We ran r2SCAN on Au3IrOF4 [P1] (remark: the magnetic order is undecided) and found that its net moment is 0.06 μB per atom.
When WFeSi2 [P4/nmm] is calculated with r2SCAN, the net moment is 0.00 μB per atom.
When ScSn2O3F [Cm] is calculated with r2SCAN, the net moment is 0.00 μB per atom.
We ran PBEsol on SrFe4C3 [P4/mmm] (remark: the magnetic order is undecided) and found that its net moment is 0.00 μB per atom.
When ZrV2O5 [P21/c] is calculated with r2SCAN+U, the net moment is 0.00 μB per atom.
We ran r2SCAN+rVV10 on IrSb2O5 [Pbcn] (remark: the magnetic order is undecided) and found that its net moment is 0.09 μB per atom.
We ran r2SCAN on Ba3Sc2V2P2O5 [I4/mmm] and found that its net moment is 0.00 μB per atom.
When Cu4GeO4 [C2/m] is calculated with r2SCAN (remark: the magnetic order is undecided), the net moment is 0.11 μB per atom.
When Cu2TcO3 [P63/mcm] is calculated with r2SCAN+U, the net moment is 0.00 μB per atom.
When FeOs4AlB2 [P-6m2] is calculated with r2SCAN, the net moment is 0.00 μB per atom.
When MnGaAs2 [I-42d] is calculated with r2SCAN, the net moment is 1.00 μB per atom.
We ran r2SCAN on Cu2ZrO4 [P2] and found that its net moment is 0.00 μB per atom.
We ran r2SCAN on SrZnTe2 [P21/m] and found that its net moment is 0.00 μB per atom.
When NaFeGeO4 [Pnma] is calculated with r2SCAN, the net moment is 0.00 μB per atom.
When TiNb5Mn9Sn4Ge [I-4] is calculated with r2SCAN, the net moment is 1.27 μB per atom.
When LiErO2 [I41/amd] is calculated with HSE06 (remark: 4f moments left out), the net moment is 0.00 μB per atom.
When berlinite (aluminum orthophosphate) is calculated with r2SCAN, the net moment is 0.00 μB per atom.
When Y3InN4 [P63/mmc] is calculated with r2SCAN, the net moment is 0.00 μB per atom.
When Gd3Nb4O3 [Cm] is calculated with r2SCAN (remark: the magnetic order is undecided), the net moment is 1.00 μB per atom.
We ran r2SCAN+U on BaNi2SiO6 [P-1] (remark: the magnetic order is undecided) and found that its net moment is 0.15 μB per atom.
We ran HSE06 on Cs2NiFeO4 [P2221] and found that its net moment is 0.00 μB per atom.
When vanadium(II) oxide [R-3m] is calculated with HSE06, the net moment is 0.00 μB per atom.
When ZnAuF3 [P21/c] is calculated with r2SCAN (remark: the magnetic order is undecided), the net moment is 0.05 μB per atom.
We ran r2SCAN+U on NiIr2O5 [Cmc21] and found that its net moment is 0.00 μB per atom.